DFT results

(11-20) CrNaSe2 surface (No. 160), 3.7 Å film by PBEsol (remark: doubtful) → workfunction 4.07 eV
(100) Ti3C surface (No. 71), 9.1 Å film by BLYP → workfunction 2.31 eV
HfZr2Ru3 (P-3m1), (10-10) surface, 3.9 Å film by r2SCAN → workfunction 3.69 eV
(001) RhIr2 surface (No. 71), 12.1 Å film by HISS → workfunction 4.65 eV
Sc4AsTe4 (C2/m), (010) surface, 8.0 Å film by TM → workfunction 4.01 eV
(110) AgYCa2 surface (No. 99), 5.2 Å film by PBEsol → workfunction 2.89 eV
NpSe3 (No. 11), two-dimensional structure, 2 layers by rVV10 → workfunction 5.42 eV
(100) FeMn2 surface (No. 12), 8.6 Å film by r2SCAN (remark: doubtful) → workfunction 3.96 eV
(100) Ga2Mo2Ti surface (No. 127), 16.7 Å film by r2SCAN → workfunction 4.29 eV
Hf3Se2 (No. 139), two-dimensional structure, 3 layers by optB88-vdW → workfunction 4.26 eV
(001) CrMo surface (No. 227), 12.0 Å film by HSE06 (remark: doubtful) → workfunction 3.61 eV
(11-20) ordered CrW0.5Mo0.5N2 surface (No. 187), 7.0 Å film by PBEsol (remark: doubtful) → workfunction 4.32 eV
(10-10) Al3Co2RhHf3 surface (No. 189), 5.9 Å film by PBEsol → workfunction 3.72 eV
PtNi2Si4 (R-3m), (11-20) surface, 3.7 Å film by LDA → workfunction 5.11 eV
(001) Al2Ta3C surface (No. 213), 7.0 Å film by r²SCAN+SOC → workfunction 4.05 eV
(100) BiYLa surface (No. 129), 6.9 Å film by HISS → workfunction 3.13 eV
(010) ordered Hf0.25Zr0.5Ti0.25N surface (No. 12), 4.7 Å film by HSE06 → workfunction 3.00 eV
(001) Mo6W5V surface (No. 71), 6.6 Å film by HISS → workfunction 4.95 eV
(110) Ru3V2Zr surface (No. 123), 8.4 Å film by LDA → workfunction 4.17 eV
LaRhGe, (11-20) film, about 8 Å thick (on the ordered crystal's own axes), with Sn for the outermost Ge by r2SCAN → workfunction 3.99 eV
(100) AlNiRuNb surface (No. 119), 8.0 Å film by PBEsol → workfunction 4.42 eV
(111) L12 Pt3Co surface, 6.6 Å film by HSE06 → workfunction 5.22 eV
Zr8NO2 (P-3m1), (10-10) surface, 5.8 Å film by r²SCAN+D3(BJ) → workfunction 3.13 eV
(110) Ag5Zr surface (No. 12), 11.0 Å film by r2SCAN → workfunction 4.14 eV
(100) HfScMg surface (No. 129), 7.9 Å film by HSE06 → workfunction 3.24 eV
Ni2PtCo2, (001) surface slab, about 8 Å thick ({110} on the underlying tetragonal axes) by PBEsol → workfunction 4.33 eV
(110) CuRhTi surface (No. 107), 4.4 Å film by r²SCAN+SOC → workfunction 4.45 eV
(110) CuAg2Mg surface (No. 225), 8.9 Å film by rev-vdW-DF2 (remark: doubtful: the k-mesh, or the interpolation on it, may be too coarse) → workfunction 4.34 eV
(10-10) ScMgS2 surface (No. 166), 10.4 Å film by HSE06 → workfunction 3.95 eV
BaNiSn (P213), (001) surface, 3.4 Å film by PBEsol → workfunction 3.33 eV
GaLa6Sb2, (10-10) surface slab, about 15 Å thick (on the ordered crystal's own axes), with Lu for the outermost La by PBEsol → workfunction 3.08 eV
(11-20) ZrNaS2 surface (No. 166), 7.2 Å film by LDA → workfunction 3.85 eV